Computed values

Mo2Ge3 (space group C2/m, monoclinic) | r²SCAN | shortest distance between two atoms: 2.448 Å
RhZn, thin film exposing the (110) face, ≈10-Å-thick layer | GGA-PBEsol | density of states within about 0.2 eV of the Fermi level: 0.936 states/eV per atom
Mg4NiO5 (space group C2/m, monoclinic), (100) surface, film thickness 8.6 Å | r2SCAN+rVV10 | net magnetic moment: 0.2 μB per atom
MoPtNi2 (space group I-4m2, tetragonal) | GGA-PBEsol | volume: 13 Å³ per atom
CaCoGa4 (space group Pmma, orthorhombic) | r²SCAN | formation energy: -0.4 eV per atom
Ru3Co (space group P63/mmc, hexagonal) | vdW-DF-C09 | density of states within about 0.2 eV of the Fermi level: 0.946 states/eV per atom
CsSn2Br5 (space group Fmmm, orthorhombic), neutral Br vacancy (V_Br) (4-fold site), 32-site supercell | r²SCAN | mean outward shift of the defect site's first shell of neighbours: 0.241 Å | largest shift of a host atom: 0.282 Å
Bi2Si3O9 (space group P63/m, hexagonal) | HSE | formation energy: -2.3 eV per atom
RhB (space group P63/mmc), (10-10) surface, 5.8 Å film | LDA | work function: 4.8 eV
Ag9Cu (space group P4/m, tetragonal) | EAM (force field) | volume: 17 Å³ per atom
Sc5Ru (space group P-1, triclinic) | GGA-PBEsol | bulk modulus: 68 GPa
orthorhombic perovskite potassium niobium oxide, neutral F at an interstitial site (F_i), 30-site supercell | MGGAC | net spin moment of the cell: 1 μB | largest spin moment on one atom: 0.493 μB